| crystal | space group | functional | remark | result | measured |
|---|---|---|---|---|---|
| orthorhombic Zr2Rh2Al | Immm | r2SCAN meta-GGA | - | mean Bader basin volume (Zr) 14.7 Å³; mean Bader basin volume (Rh) 24.9 Å³; mean Bader basin volume (Al) 9.8 Å³ | - |
| tetragonal NpPS4 | I41/acd | HSE06 hybrid DFT | - | calculated least direct gap 2.98 eV | - |
| Rb3KVCl6 | R-3c | r²SCAN+U+rVV10 | - | largest spin moment within a sphere 2.52 μB; mean spin splitting in the top 1 eV of filled states 0.000 eV; mean spin splitting in the bottom 1 eV of empty states 0.010 eV; best other order less best altermagnet 0.1 meV per magnetic atom | - |
| tetragonal Ba2RhH5 | I4mm | r2SCAN meta-GGA | - | distance to the next valence band 2.01 eV | - |
| La2IrB10 | Pbam | r2SCAN meta-GGA | - | permittivity at 633 nm (ε1) 7.0; permittivity at 633 nm (ε2) 11 | - |
| MoRh6Ga | P4/mmm | r2SCAN meta-GGA | - | states at the Fermi level per eV per atom of its element (Mo 4d) 0.76; states at the Fermi level per eV per atom of its element (Rh 4d) 0.65; states at the Fermi level per eV per atom of its element (Ga 4s) 0.065; states at the Fermi level per eV per atom of its element (Ga 4p) 0.11 | - |
| monoclinic La4Sb2PTe | P2/m | r²SCAN+rVV10 | - | elastic constant (C44) 52.9 GPa; elastic constant (C55) 52.9 GPa; elastic constant (C66) 38.3 GPa; elastic constant (C15) -21.7 GPa; elastic constant (C25) 21.1 GPa; elastic constant (C35) 0.3 GPa | - |
| ferroelectric BaAl2O4 | - | r2SCAN meta-GGA | - | hole mass (in the ab plane) 27 m_e; hole mass (along c) 2.7 m_e | - |
| hexagonal LuInO3 | P63cm | r2SCAN meta-GGA | - | gap slope with pressure 15.5 meV/GPa; calculated gap slope with log volume -2.58 eV; calculated least direct gap slope with log volume -2.08 eV; hydrostatic bulk modulus 166 GPa | - |
| orthorhombic SrAuIn4 | Cmcm | r2SCAN meta-GGA | metallic, and in good metals electrons carry most of the heat | bulk over shear modulus 2.20; longitudinal sound speed 3.23 km/s; transverse sound speed 1.72 km/s; mean sound speed 1.92 km/s; Debye temperature 194 K; minimum lattice thermal conductivity 0.43 W/(m K) | - |
| monoclinic Cs2Mg3SnAs4 | Cm | r²SCAN+rVV10 | - | bulk over shear modulus 1.60; longitudinal sound speed 3.86 km/s; transverse sound speed 2.25 km/s; mean sound speed 2.50 km/s; Debye temperature 240 K; minimum lattice thermal conductivity 0.48 W/(m K) | - |
| monoclinic Cu2MnSnSe3S | Cm | r²SCAN shifted to the HSE06 gap | - | calculated onset above band gap 0.03 eV; onset of direct absorption at 10 per μm 1.77 eV; direct absorption at 589 nm 19 per μm; efficiency of an ideal solar cell 0.5 μm thick by direct absorption 30.3 % | - |
| monoclinic FeRh2Pt8 | C2/m | r2SCAN meta-GGA | - | bulk modulus 254 GPa | - |
| Ra2Al2O5 | Ima2 | r2SCAN meta-GGA | - | electrons per atom (filled shells, Al 3p) 0.8; band centre from the valence band top (filled shells, Al 3p) -3.64 eV; electrons per atom (filled shells, O 2p) 5.3; band centre from the valence band top (filled shells, O 2p) -1.92 eV | - |
| Mg5Au2Ga5 | C2/m | r2SCAN meta-GGA | - | plasma frequency 6.03 eV; rms Fermi velocity 9.60 ×10⁵ m/s; resistivity times mean free path 13.7 ×10⁻¹⁶ Ω m²; lowest plasma frequency 5.20 eV; highest plasma frequency 6.62 eV; resistivity times mean free path along best axis 11.5 ×10⁻¹⁶ Ω m² | - |
| Sc5Ga2Sb | I4/mcm | r2SCAN meta-GGA | - | sizes of spin moments (with spin-orbit coupling, Sc) 0.24 μB; net spin moment (with spin-orbit coupling) 2.04 μB per formula unit | - |
| rhombohedral Eu6TeO12 | R-3 | r²SCAN shifted to the HSE06 gap | - | refractive index at 589 nm (across c) 2.15; refractive index at 589 nm (along c) 2.05 | - |
| VFe | Pm-3m | r2SCAN meta-GGA | - | site moments (V) -1.30 μB; site moments (Fe) 2.46 μB | ordered moment = 1.14 μB (CsCl type, ordered, for Fe, approximate, derived from sublattice moments of 80% ordered sample) |
| orthorhombic PtZnSi | Pnma | r2SCAN meta-GGA | - | volume 15.8 Å³ per atom | - |
| tetragonal Y2Ru5Ga9 | I4/mmm | r2SCAN meta-GGA | - | electrons per atom (filled shells, Ga 4p) 2.1; band centre from the Fermi level (filled shells, Ga 4p) -3.96 eV | - |
| orthorhombic ZrTiZn4 | Pmmm | r2SCAN meta-GGA | - | resistivity times mean free path along worst axis 38.8 ×10⁻¹⁶ Ω m² | - |
| orthorhombic La2Co2In | Immm | r2SCAN meta-GGA | - | electrons per atom (filled shells, In 5s) 1.2; band centre from the Fermi level (filled shells, In 5s) -5.74 eV; electrons per atom (filled shells, In 5p) 2.3; band centre from the Fermi level (filled shells, In 5p) -1.90 eV | - |
| rhombohedral LuHBr | R-3m | r²SCAN+rVV10 | - | volume 18.6 Å³ per atom | - |
| quadruple perovskite SrCu3Ru4O12 | - | r2SCAN meta-GGA | - | mean Bader basin volume (Sr) 13.8 Å³; mean Bader basin volume (Cu) 9.3 Å³; mean Bader basin volume (Ru) 10.6 Å³; mean Bader basin volume (O) 10.2 Å³ | - |